Simulation summary

| crystal | system | method | remark | result |
|---|---|---|---|---|
| Hf-substituted α-Ga2O3 (R-3c) ([Hf] = 2.6×10²¹ cm⁻³, 6.25% of Ga sites) | neutral dopants on a regular lattice, r2SCAN cell of the dopant-free crystal | DFT (r2SCAN) | not checked against measurements | mean linear lattice strain if the cell were freed 1.148 %; lattice strain along c if the cell were freed 1.102 %; lattice strain perpendicular to c if the cell were freed 1.171 %; linear lattice strain per dopant density 4.43 Å³; computed change in the band gap from the dopants' lattice strain alone -0.386 eV |
| Y-doped InGaZnO4 (R3m, 11.1% of In sites substituted, 1.4×10²¹ cm⁻³) | neutral impurities arranged periodically in a crystal with distinct Ga and Zn layers, at the pure host's r2SCAN lattice constants | DFT (r2SCAN) | not checked against measurements | mean linear lattice strain if the cell were freed 0.189 %; lattice strain along c if the cell were freed -0.228 %; lattice strain perpendicular to c if the cell were freed 0.397 %; linear lattice strain per dopant density 1.39 Å³; computed change in the band gap from the dopants' lattice strain alone -0.011 eV |
| crystalline ZnSe (F-43m) containing 6.25 Cl_Se impurities per hundred Se sites (1.4×10²¹ cm⁻³) | neutral dopants on a regular lattice, r2SCAN cell of the dopant-free crystal | DFT (r2SCAN) | not checked against measurements; rough, as the carriers share unlike valleys | mean linear lattice strain if the cell were freed 0.508 %; linear lattice strain per dopant density 3.69 Å³; computed change in the band gap from the dopants' lattice strain alone -0.065 eV |
| cubic SrTiO3 (Pm-3m) containing 6.2×10²⁰ cm⁻³ substitutional Ta on Ti sites (3.7% site fraction) | neutral dopants on a regular lattice, r2SCAN cell of the dopant-free crystal | DFT (r2SCAN) | not checked against measurements; forms that distort the whole host were lower | mean linear lattice strain if the cell were freed 0.140 %; linear lattice strain per dopant density 2.25 Å³; computed change in the band gap from the dopants' lattice strain alone -0.009 eV |
| MgZnO2 (Pmc2₁) with Ga replacing 3.12% of the Mg atoms, a dopant density of 6.6×10²⁰ cm⁻³ | ordered alloy phase, periodic dopants in the neutral charge state, lattice vectors of the r2SCAN-relaxed undoped host | DFT (r2SCAN) | not checked against measurements | mean linear lattice strain if the cell were freed 0.086 %; lattice strain along a if the cell were freed 0.038 %; lattice strain along b if the cell were freed 0.046 %; lattice strain along c if the cell were freed 0.176 %; linear lattice strain per dopant density 1.30 Å³; computed change in the band gap from the dopants' lattice strain alone -0.010 eV |
| GaN (P63mc) with Sc on 1.39% of the Ga sites (6.1×10²⁰ cm⁻³) | periodic array of neutral dopants, at the undoped r2SCAN lattice | DFT (r2SCAN) | not checked against measurements | mean linear lattice strain if the cell were freed 0.116 %; lattice strain along c if the cell were freed 0.064 %; lattice strain perpendicular to c if the cell were freed 0.142 %; linear lattice strain per dopant density 1.90 Å³; computed change in the band gap from the dopants' lattice strain alone -0.021 eV |
| cubic BN (F-43m) with S/(S+N) = 6.25% (5.3×10²¹ cm⁻³) | neutral dopants on a regular lattice, r2SCAN cell of the dopant-free crystal | DFT (r2SCAN) | not checked against measurements | mean linear lattice strain if the cell were freed 1.773 %; linear lattice strain per dopant density 3.34 Å³; computed change in the band gap from the dopants' lattice strain alone -0.070 eV |
| rutile GeO2 (P42/mnm) with H on 1.04% of the O sites (7.5×10²⁰ cm⁻³) | periodic array of neutral dopants, at the undoped r2SCAN lattice | DFT (r2SCAN) | not checked against measurements | mean linear lattice strain if the cell were freed 0.199 %; lattice strain along c if the cell were freed 0.168 %; lattice strain perpendicular to c if the cell were freed 0.214 %; linear lattice strain per dopant density 2.66 Å³; computed change in the band gap from the dopants' lattice strain alone -0.079 eV |
| Te-doped InGaZnO4 (R3m, 11.1% of In sites substituted, 1.4×10²¹ cm⁻³) | Ga and Zn each in their own layers, supercell of neutral dopants, lattice constants from undoped r2SCAN, m dopant site | DFT (r2SCAN) | not checked against measurements; another form is close in energy, and other methods may prefer it | mean linear lattice strain if the cell were freed 0.404 %; lattice strain along c if the cell were freed 0.159 %; lattice strain perpendicular to c if the cell were freed 0.527 %; linear lattice strain per dopant density 2.97 Å³; computed change in the band gap from the dopants' lattice strain alone -0.041 eV |
| MgZnO2 (Pmc21) with Mo on 3.12% of the Zn sites (6.6×10²⁰ cm⁻³) | ordered alloy, periodic array of neutral dopants, at the undoped r2SCAN lattice, site symmetry 1 | DFT (r2SCAN) | not checked against measurements; another form is close in energy, and other methods may prefer it | mean linear lattice strain if the cell were freed 0.177 %; lattice strain along a if the cell were freed 0.589 %; lattice strain along b if the cell were freed 0.345 %; lattice strain along c if the cell were freed -0.403 %; linear lattice strain per dopant density 2.67 Å³; computed change in the band gap from the dopants' lattice strain alone -0.003 eV |
| AlP (space group F-43m) doped with 7.6×10²⁰ cm⁻³ S occupying 3.12% of the P sublattice | neutral dopants on a regular lattice, r2SCAN cell of the dopant-free crystal | DFT (r2SCAN) | not checked against measurements | mean linear lattice strain if the cell were freed -0.102 %; linear lattice strain per dopant density -1.34 Å³; computed change in the band gap from the dopants' lattice strain alone -0.005 eV |
| GaAs (space group F-43m) doped with 3.4×10²⁰ cm⁻³ Y occupying 1.56% of the Ga sublattice | neutral dopants on a regular lattice, r2SCAN cell of the dopant-free crystal | DFT (r2SCAN) | - | mean linear lattice strain if the cell were freed 0.250 %; linear lattice strain per dopant density 7.29 Å³ |
| Ti-doped Si (Fd-3m, 3.9×10²⁰ cm⁻³, 0.781 at.% substitutional Ti) | neutral dopants on a regular lattice, r2SCAN cell of the dopant-free crystal | DFT (r2SCAN) | - | mean linear lattice strain if the cell were freed 0.124 %; linear lattice strain per dopant density 3.20 Å³ |
| C-doped 2H-MoSe2 (P63/mmc) with 2.08% of Se sites substituted (6.7×10²⁰ cm⁻³) | layered bulk, ordered array of neutral dopants, undoped r2SCAN+rVV10 cell | r2SCAN+rVV10 | not checked against measurements | mean linear lattice strain if the cell were freed -0.104 %; lattice strain along c if the cell were freed -0.117 %; lattice strain perpendicular to c if the cell were freed -0.098 %; linear lattice strain per dopant density -1.55 Å³; computed change in the band gap from the dopants' lattice strain alone -0.004 eV |
| CdTe (space group F-43m) doped with 4.5×10²⁰ cm⁻³ In occupying 3.12% of the Cd sublattice | periodic dopants (q = 0), undoped r2SCAN+rVV10 cell | DFT (r2SCAN) | not checked against measurements | mean linear lattice strain if the cell were freed 0.213 %; linear lattice strain per dopant density 4.72 Å³; computed change in the band gap from the dopants' lattice strain alone -0.021 eV |
| CdTe (space group F-43m) doped with 4.5×10²⁰ cm⁻³ N occupying 3.12% of the Te sublattice | periodic dopants (q = 0), undoped r2SCAN+rVV10 cell | DFT (r2SCAN) | not checked against measurements | mean linear lattice strain if the cell were freed -0.788 %; linear lattice strain per dopant density -17.46 Å³; computed change in the band gap from the dopants' lattice strain alone 0.077 eV |
| Ce-substituted α-Ga2O3 (R-3c) ([Ce] = 2.6×10²¹ cm⁻³, 6.25% of Ga sites) | neutral dopants on a regular lattice, r2SCAN cell of the dopant-free crystal | DFT (r2SCAN) | not checked against measurements | mean linear lattice strain if the cell were freed 1.257 %; lattice strain along c if the cell were freed 0.149 %; lattice strain perpendicular to c if the cell were freed 1.811 %; linear lattice strain per dopant density 4.85 Å³; computed change in the band gap from the dopants' lattice strain alone -0.445 eV |
| SiGe (space group F-43m) doped with 7.3×10²⁰ cm⁻³ Mg occupying 3.12% of the Si sublattice | ordered alloy phase, periodic dopants in the neutral charge state, lattice vectors of the r2SCAN-relaxed undoped host | DFT (r2SCAN) | not checked against measurements | mean linear lattice strain if the cell were freed 0.248 %; linear lattice strain per dopant density 3.39 Å³; computed change in the band gap from the dopants' lattice strain alone 0.011 eV |